Calculated properties

| Formula | Case | Theory | Remark | Result |
|---|---|---|---|---|
| Ru(dmpd)2 adsorbed on Ru(10-15) precovered with 11.8 H per nm² | 1.69 nm² cell, dmpd: 2,4-dimethylpentadienyl | optB88-vdW//rev-vdW-DF2 | the same calculation in rev-vdW-DF2 missed its lab check on clean surfaces; an adsorbed state may be short-lived | Ead (negative = bound) -2.06 eV |
| MoO2Br2(ads) on O-precovered Mo(321) with an O areal density of 10.8 × 10^14 cm⁻² | 1.11 nm² cell | optB88-vdW//rev-vdW-DF2 | the same calculation in rev-vdW-DF2 missed its lab check on clean surfaces; the layer rearranges into a higher form than its reference, and a lower one may exist | Ead (negative = bound) -3.38 eV |
| SiH4 on the Si-terminated (10-12) surface of TaSi2 precovered with 9.2 Cl/nm² | 1.53 nm² cell | optB88-vdW//rev-vdW-DF2 | the same calculation in rev-vdW-DF2 missed its lab check on clean surfaces; the surface itself rearranges; an adsorbed state may be short-lived; the layer has a lower arrangement that the search missed; may include a further rebuilding of the surface; the layer is metastable | Ead (negative = bound) -0.28 eV |
| Ir(acac)(CO)2 adsorbed on Ir(211) precovered with 7.7 CO per nm² | 1.82 nm² cell, acac: acetylacetonate | RPBE//rev-vdW-DF2 | the same calculation in rev-vdW-DF2 missed its lab check on clean surfaces; an adsorbed state may be short-lived; it may split as it lands | Ead (negative = bound) 1.91 eV; adsorption energy difference from the bare surface (positive if weaker) 3.88 eV |
| Co(Me-amd)2 adsorbed on Co/Si-terminated CoSi(100) precovered with 10.2 H per nm² | 1.56 nm² cell, Me-amd: N,N'-dimethylacetamidinate | rev-vdW-DF2 | this method missed its lab check on clean surfaces | Ead (negative = bound) -3.25 eV; adsorption energy difference from the bare surface (positive if weaker) 1.61 eV |
| (CH3)2NNH2 adsorbed on the (111) face of rhodium with an existing adlayer of 1.9 EtCp/nm² | 1.57 nm² cell | optB88-vdW//rev-vdW-DF2 | the same calculation in rev-vdW-DF2 missed its lab check on clean surfaces | Ead (negative = bound) -1.25 eV |
| Al(CH3)2Cl on the Al-precovered (14.3 atoms nm⁻²), Al/Co-terminated CoAl(110) surface | 0.91 nm² cell | optB88-vdW//rev-vdW-DF2 | the same calculation in rev-vdW-DF2 missed its lab check on clean surfaces; it may split as it lands | Ead (negative = bound) -1.68 eV |
| atomic N adsorbed on fluorinated α-Al2O3(1-102), with 8.2 terminal F and 8.2 bridging F per nm² | coverage 0.82 per nm² | RPBE-D3//r2SCAN+rVV10 | not checked against measurements; the surface is metastable, as it has a lower form | energy of adsorption, negative when adsorption is favorable -0.07 eV; adsorption energy with respect to 1/2 N2(g) 4.98 eV |
| Al(acac)(CH3)2 adsorbed on Ni2Al3(10-11) with Al termination | acac: acetylacetonate | RPBE//rev-vdW-DF2 | the same calculation in rev-vdW-DF2 missed its lab check | Ead (negative = bound) -0.87 eV; formation energy ΔEf with respect to solid aluminum and gaseous CH4, H2O and H2 4.93 eV |
| ZrCl4 adsorbed on Si(100)-(2×1), with one Br on each dimer atom | coverage 0.85 per nm², intact | RPBE-D3//r2SCAN+rVV10 | not checked against measurements | energy of adsorption, negative when adsorption is favorable -0.32 eV |
| single I atom bound to the Ni/Si-terminated NiSi(111) slab already bearing 13.0 O adatoms per nm² | 1.16 nm² cell | RPBE//rev-vdW-DF2 | the same calculation in rev-vdW-DF2 missed its lab check on clean surfaces; the surface itself rearranges; the layer rearranges into a lower form than its reference; may include a further rebuilding of the surface | Ead (negative = bound) -0.75 eV; adsorption energy difference from the bare surface (positive if weaker) 1.58 eV |
| TiBr4/H-covered γ-TiAl(110) (Al-terminated, 8.8 H/nm²) | 1.37 nm² cell | rev-vdW-DF2 | this method missed its lab check on clean surfaces | Ead (negative = bound) -2.44 eV; adsorption energy difference from the bare surface (positive if weaker) -0.05 eV |
| O3 on α-cristobalite SiO2 (101) with 4.9 NH2 per square nanometre | coverage 0.61 per nm², intact | rev-vdW-DF2//r2SCAN+rVV10 | not checked against measurements; the surface is metastable, as it has a lower form; at best metastable, as a reacted form is lower in r2SCAN+rVV10 | energy of adsorption, negative when adsorption is favorable -0.37 eV |
| Sc(Me-amd)3 adsorbed on Al/Sc-terminated Al3Sc(111) precovered with 6.9 CH3 per nm² | 2.03 nm² cell, Me-amd: N,N'-dimethylacetamidinate | RPBE//rev-vdW-DF2 | the same calculation in rev-vdW-DF2 missed its lab check on clean surfaces | Ead (negative = bound) 0.94 eV |
| chlorotrimethylsilane on the bare NiO(100) surface | coverage 0.73 per nm², intact | RPBE-D3//r2SCAN+rVV10 | not checked against measurements; no Hubbard U | energy of adsorption, negative when adsorption is favorable -0.69 eV |
| SiMe3F adsorbed on bare monoclinic ZrO2(-111) | coverage 0.75 per nm², intact | r2SCAN+rVV10 | not checked against measurements; at best metastable, as a reacted form is lower in r2SCAN+rVV10 | energy of adsorption, negative when adsorption is favorable -1.05 eV |